{"compound": "BiSbS3", "space_group": "No. 8", "system": "2D sheet, layer number N = 1", "method": "PBE+D3(BJ)", "remark": "doubtful", "ionization energy [eV]": 6.3}
{"compound": "Li2CdZnP2", "space_group": "R3m", "system": "neutral P vacancy (next to 3 Cd, 4 Li and 1 Zn), 24-atom cell, from the pure elements", "method": "LDA", "remark": "doubtful: it includes the strain energy of another functional's geometry", "formation energy [eV]": 2.7}
{"compound": "VNbO4", "space_group": "I-4m2", "system": "(100) surface, 3.9 Å film", "method": "GGA-PBEsol", "work function [eV]": 4.6}
{"compound": "A-type Y2O3", "space_group": "P-3m1", "system": "(11-20) surface, 5.5 Å film", "method": "RPBE", "ionization energy [eV]": 3.5}